Simulation summary

Formula; Space group; Functional; Calculated density [g cm⁻³]; Energy relative to competing phases [meV atom⁻¹]; Atomization energy per atom [eV/atom]
trigonal MgAl2CS2; P-3m1, No. 164; r²SCAN+rVV10; 2.75; 313; 4.60